Calculated properties

* wurtzite GaN (space group P63mc), Zn on Ga's site next to a vacancy of N, charge +2, atom: Ga with 3 N at 1.87 Å, 2.3 Å from the defect: r2SCAN ground-state Bader charge of Ga 1.49 e, change in Ga Bader charge relative to the perfect crystal -0.12 e